Computed values

DFT-HSE06 predicts that Mg5SSe4 (Imm2) has a theoretical bandgap energy of 3.64 eV.
HISS gives CoPdZrSi2 (F222) a theoretical bandgap energy of 0.00 eV.
SCAN gives BaMoWO₆ (P312) a theoretical bandgap energy of 0.00 eV.
HISS predicts that CdSn3Te4 (P4/mmm) has a theoretical bandgap energy of 0.00 eV. As measured, CdSn3Te4 (rock salt, Fm-3m) has an optical gap of 0.8 eV (film, direct, optical transmittance).
HSEsol predicts that the ordered GeS₀.₅Se₀.₂₅Te₀.₂₅ (112̄0) surface (R3m) (d_slab = 7.8 Å) has a theoretical bandgap energy of 1.50 eV.
DFT-PBEsol gives the ordered LiBr₀.₅I₀.₅ (110) surface (I4̄2d) (d_slab = 6.4 Å) a theoretical bandgap energy of 4.58 eV.
vdW-DF2 gives a nanosheet of ordered ZrSnS₃.₅Se₀.₅ (Pm) (1 monolayer) a theoretical bandgap energy of 0.37 eV.
DFT-HSE06 gives ordered AlP₀.₂₅As₀.₅Sb₀.₂₅ (I4̄2m) a theoretical bandgap energy of 1.82 eV.
HISS predicts that a (111) film of Pt (about 9 Å thick) has a theoretical bandgap energy of 0.00 eV.
HSE06+D3(BJ) gives a nanosheet of TiSnSSe₃ (Cm) (N = 2 layers) a theoretical bandgap energy of 0.00 eV.
HSE12s gives the La₃CoAl₃Sn₂ (101̄0) surface (P6̄2m) (d_slab = 6.4 Å) a theoretical bandgap energy of 0.00 eV.
DFT-HSE06 gives a nanosheet of NbCo₂Te₃ (P2₁/m) (N = 2 layers) a theoretical bandgap energy of 0.00 eV.